AlCl3 [R-3c] / GGA-PBEsol / calculated widest gap near the Fermi level: 3.111 eV / calculated gap between filled and empty levels: 3.111 eV
SnPtS2Se2 [P3m1] / HSE / calculated widest gap near the Fermi level: 0.499 eV / calculated gap between filled and empty levels: 0.499 eV
CaMgSi, (010) film, about 9 Å thick / HSE / calculated smallest direct gap: 0.735 eV
WSSe [P3m1], P-on-S substitution (site 1 of 4), substitution level 1/16 / PET-OMAD-S+D3(BJ) (machine-learned potential) / substitution energy: 1.45 eV
Al7PAs6 [Cm], Ge-on-Al substitution (site 1 of 4), substitution level 1/14 / GGA-PBE / substitution energy: 1.66 eV
Cu2Sb-type MnAlGe [P4/nmm], Si-on-Ge substitution, 25% Si-doped / r²SCAN / lattice constant a: 3.838 Å / lattice constant c: 5.945 Å / mean distance from the doped site to its 9 nearest neighbours: 2.592 Å / change in volume per atom: -1.621 %
LiCuBr2 [P-4m2], two-dimensional crystal, 4 ML / PBE+D3(BJ)+SOC / ionization energy: 5.41 eV
In2AlAs3 [P3m1], neutral vacant As site (next to 1 Al and 3 In), simulation box of 24 atoms / r²SCAN / mean outward shift of the defect site's first shell of neighbours: -0.188 Å / largest shift of a host atom: 0.327 Å
KO3Br(11-20) slab [R3m], 12.1 Å thick / r²SCAN / ionization energy: 6.81 eV
CuV2O6 [P-1], (100) surface, 13.8 Å film / GGA-PBEsol / electron affinity: 6.26 eV
Hf4CN3 [I4/mmm], neutral C self-interstitial, simulation box of 32 atoms / r²SCAN / density of states within about 0.4 eV of the Fermi level: 0.213 states/eV per atom
Heusler TiCo2Sn(110) slab [Fm-3m], 4.2 Å thick / GGA-PBEsol / mean distance to the nearest neighbour: 2.342 Å / distance between the film's outermost nuclei: 2.663 Å / shortest distance between two atoms: 2.257 Å
HfWO5 [Pm], N-on-O substitution (site 2 of 5), 5% N-doped / GGA-PBEsol / lattice constant a: 3.845 Å / lattice constant b: 3.796 Å / lattice constant c: 6.554 Å / mean distance from the doped site to its 2 nearest neighbours: 2.083 Å / change in volume per atom: -0.734 %
Li2TaNbO6 [R3] / RPBE (remark: doubtful: it includes the strain energy of another functional's geometry) / energy of mixing from LiNbO3 and LiTaO3 in the R3c structure: 2.498 meV/atom
FeCo2Pd2 [C2/m] / EAM (force field) / bulk modulus: 179 GPa
InGaAl2N4(100) slab [I-4], 11.3 Å thick / PBE0@PBE / electron affinity: 3.86 eV
YSc2InN4 [I-4m2], Ge-on-In substitution, (001)-oriented, in-plane biaxial strain of -0.75%, 1 of 5 sites doped / GGA-PBEsol / calculated widest gap near the Fermi level: 0.558 eV / calculated gap between filled and empty levels: 0.000 eV
Pt2GeSi [Pmma], neutral Ge-on-Pt antisite defect (next to 2 Ge and 4 Si), relative to the pure elements, supercell of 32 atoms / PET-OMat-S (machine-learned potential) / formation energy: 2.82 eV
Sn2Ge3S2Te3 [Cm] / PET-MAD-S 1.6 (machine-learned potential) / shear modulus (Hill average): 19.15 GPa / Young's modulus (Hill average): 47.01 GPa / Poisson's ratio (Hill average): 0.227 / longitudinal speed of sound in a polycrystal: 3.143 km/s / transverse speed of sound in a polycrystal: 1.867 km/s / elastic Debye temperature: 204.5 K
CoRu3Si8 [Pm-3m] / GGA-PBEsol / formation energy: -0.38 eV per atom
Al2GeSiO7 [Cm] / r²SCAN / shortest distance between two atoms: 1.584 Å
AlBNAs [P-6m2] / MACE-MPA-0+D3(BJ) (machine-learned potential) (remark: doubtful: it relaxed to a cell whose proportions differ from the given one's by over 8%) / volume: 13.6 Å³ per atom
β-Ga2O3(001) slab, 11.4 Å thick / HSE06@PBE / electron affinity: 5.56 eV; vs experimental value: Ga2O3 (C2/m): electron affinity = 4 eV
Sn2CGe [R3m] / DFT-LDA / formation energy: 0.72 eV per atom
chalcopyrite AgGaS2 [I-42d], neutral vacant Ga site, simulation box of 32 atoms / GGA-PBE / calculated widest gap near the Fermi level: 1.021 eV / calculated gap between filled and empty levels: 0.000 eV; vs experimental value: undoped AgGaS2 (chalcopyrite, I-42d): band gap = 2.7 eV (298 K)
cristobalite-like GeSe2 [I-42d], (110) surface, 8.2 Å film / GGA-PBE / electron affinity: 4.21 eV
In5AlGa2P3Sb5 [Pm] / SevenNet-l3i5 (machine-learned potential) / shear modulus (Hill average): 19.50 GPa / Young's modulus (Hill average): 50.99 GPa / highest zone-centre vibration of the computed cell: 368.7 cm⁻¹ / energy of mixing from In5Ga3P3Sb5 and In5Al3P3Sb5 in the Pm structure: -2.913 meV/atom / Poisson's ratio (Hill average): 0.307 / Vickers hardness (empirical estimate): 2.944 GPa
Ba2ZrTiO6 [Fm-3m], Rb-on-Ba substitution, substitution level 1/8 / GGA-PBE / lattice constant a: 8.263 Å / mean distance from the doped site to its 12 nearest neighbours: 2.968 Å / change in volume per atom: 0.087 %
Rb2PtS2 [Immm] / GGA-PBE / calculated band gap: 1.17 eV
ZrTiSe4, Al-on-Ti substitution in a sheet, with 25% aluminum and +0.5% equibiaxial strain in the sheet plane / GFN1-xTB (tight binding) / density of states within about 0.4 eV of the Fermi level: 0.854 states/eV per atom
CaMg2Sb2 [P-3m1], Ge-on-Sb substitution, 25% Ge-doped / GGA-PBEsol / lattice constant a: 4.587 Å / lattice constant c: 7.354 Å / mean distance from the doped site to its 7 nearest neighbours: 2.902 Å / change in volume per atom: -3.815 %
W12PS11Se12, two-dimensional crystal / GGA-PBE / largest spin moment on one atom: 0.175 μB